Calculated properties

ωB97X-D3(BJ) predicts that gaseous XeF2⁻ (doublet, anion of: xenon difluoride) has a center–ligand internuclear distance R(Xe–F) of 2.429 Å and an angle subtended at Xe by two F atoms of 180 °.